Computed values

| crystal | system | method | remark | segregation energy from a substitutional site in bulk Ru (negative if bound) [eV] |
|---|---|---|---|---|
| Sn at the Σ13 (31-40)[0001] symmetric tilt grain boundary in hcp Ru | substituting for Ru 0.6 Å from the boundary plane, one solute atom per 0.83 nm² | r2SCAN | this method missed its lab check | -0.63 |